Calculated properties

Ga on Si's site next to interstitial F in 4H-SiC [P63mc] (in its lowest form at each charge) was studied in DD-r2SCAN (remark: not checked against measurements), where its lowest principal value of the elastic dipole (positive if it expands the crystal) (charge 0) equals 11.6 eV, its middle principal value of the elastic dipole (positive if it expands the crystal) (charge 0) equals 14.4 eV and its highest principal value of the elastic dipole (positive if it expands the crystal) (charge 0) equals 35.8 eV. Ga on Si's site next to interstitial K in alpha-quartz SiO2 [P3221] (in its lowest form at each charge) was studied in HSE (remark: the supercell may bias an open shell's anisotropy; depends on the cell's size; not checked against measurements), where its lowest principal value of the elastic dipole (positive if it expands the crystal) (charge +1, Fermi level at the valence band top) equals -0.6 eV, its middle principal value of the elastic dipole (positive if it expands the crystal) (charge +1, Fermi level at the valence band top) equals 8.8 eV and its highest principal value of the elastic dipole (positive if it expands the crystal) (charge +1, Fermi level at the valence band top) equals 15.4 eV. Within HSE, O on C's site next to S on C's site in C [Fd-3m] (in its lowest form at each charge) is found to have a lowest principal value of the elastic dipole (positive if it expands the crystal) (charge +2, Fermi level at the valence band top) of 19.6 eV, a middle principal value of the elastic dipole (positive if it expands the crystal) (charge +2, Fermi level at the valence band top) of 19.6 eV and a highest principal value of the elastic dipole (positive if it expands the crystal) (charge +2, Fermi level at the valence band top) of 48.7 eV. The point defect Ta_i in monoclinic hafnium dioxide (in its lowest form at each charge) was studied in r²SCAN (remark: the supercell may bias an open shell's anisotropy; not checked against measurements), where its lowest principal value of the elastic dipole (positive if it expands the crystal) (charge 0) equals 5.6 eV, its middle principal value of the elastic dipole (positive if it expands the crystal) (charge 0) equals 17.2 eV and its highest principal value of the elastic dipole (positive if it expands the crystal) (charge 0) equals 27.1 eV. The (Si_Al + Mg_Al) complex in α-aluminium oxide [R-3c, #167] (in its lowest form at each charge) was studied in DD-r2SCAN (remark: the supercell may bias an open shell's anisotropy; not checked against measurements), where its lowest principal value of the elastic dipole (positive if it expands the crystal) (charge +1, Fermi level at the valence band top) equals 0.2 eV, its middle principal value of the elastic dipole (positive if it expands the crystal) (charge +1, Fermi level at the valence band top) equals 3.1 eV and its highest principal value of the elastic dipole (positive if it expands the crystal) (charge +1, Fermi level at the valence band top) equals 9.9 eV. The point defect Au_i in hafnium orthosilicate [I41/amd, #141] (in the lowest form on its migration path) was studied in GGA-PBEsol (remark: not checked against measurements), where its lowest principal value of the elastic dipole (positive if it expands the crystal) (charge +1, Fermi level at the valence band top) equals 12.6 eV, its middle principal value of the elastic dipole (positive if it expands the crystal) (charge +1, Fermi level at the valence band top) equals 18.8 eV and its highest principal value of the elastic dipole (positive if it expands the crystal) (charge +1, Fermi level at the valence band top) equals 23.2 eV. Within DD-r2SCAN, the (Ta_Hf + Sc_Hf) complex in ordered Hf0.5Zr0.5O2 [Pc, #7] (an ordered alloy, in its lowest form at each charge) (remark: the supercell may bias an open shell's anisotropy; not checked against measurements) is found to have a lowest principal value of the elastic dipole (positive if it expands the crystal) (charge +1, Fermi level at the valence band top) of -7.1 eV, a middle principal value of the elastic dipole (positive if it expands the crystal) (charge +1, Fermi level at the valence band top) of -2.9 eV and a highest principal value of the elastic dipole (positive if it expands the crystal) (charge +1, Fermi level at the valence band top) of -2.1 eV. Within r²SCAN, Ti on Zn's site next to a vacancy of Zn in zinc-blende ZnS [F-43m] (in the lowest form on its migration path) (remark: a rival form or path lies close; not checked against measurements) is found to have a lowest principal value of the elastic dipole (positive if it expands the crystal) (charge 0) of -0.8 eV, a middle principal value of the elastic dipole (positive if it expands the crystal) (charge 0) of -0.7 eV and a highest principal value of the elastic dipole (positive if it expands the crystal) (charge 0) of -0.4 eV. Pt on Si's site next to Se on Si's site in diamond cubic Si [Fd-3m] (in its lowest form at each charge) was studied in r²SCAN (remark: the spin is unsure), where its lowest principal value of the elastic dipole (positive if it expands the crystal) (charge 0) equals -9.0 eV, its middle principal value of the elastic dipole (positive if it expands the crystal) (charge 0) equals 5.8 eV and its highest principal value of the elastic dipole (positive if it expands the crystal) (charge 0) equals 7.5 eV. Within DD-r2SCAN, the (F_O + Al_Mg) complex in magnesia [Fm-3m, #225] (in its lowest form at each charge) (remark: not checked against measurements) is found to have a lowest principal value of the elastic dipole (positive if it expands the crystal) (charge 0) of 6.6 eV, a middle principal value of the elastic dipole (positive if it expands the crystal) (charge 0) of 6.8 eV and a highest principal value of the elastic dipole (positive if it expands the crystal) (charge 0) of 19.1 eV. Interstitial Co in CaF2 [Fm-3m] (in the lowest form on its migration path) was studied in HSE (remark: the supercell may bias an open shell's anisotropy; not checked against measurements), where its lowest principal value of the elastic dipole (positive if it expands the crystal) (charge +1, Fermi level at the valence band top) equals 3.6 eV, its middle principal value of the elastic dipole (positive if it expands the crystal) (charge +1, Fermi level at the valence band top) equals 3.6 eV and its highest principal value of the elastic dipole (positive if it expands the crystal) (charge +1, Fermi level at the valence band top) equals 8.7 eV. Within HSEsol, the point defect Sr_La in rhombohedral lanthanum aluminum oxide (in its lowest form at each charge) (remark: rough, as the host's stress is far from linear; not checked against measurements) is found to have a lowest principal value of the elastic dipole (positive if it expands the crystal) (charge -1, Fermi level at the valence band top) of -0.2 eV, a middle principal value of the elastic dipole (positive if it expands the crystal) (charge -1, Fermi level at the valence band top) of -0.2 eV and a highest principal value of the elastic dipole (positive if it expands the crystal) (charge -1, Fermi level at the valence band top) of 1.3 eV.